Calculations on a nanosheet of tin selenide with WC yield a calculated band gap of 0.70 eV.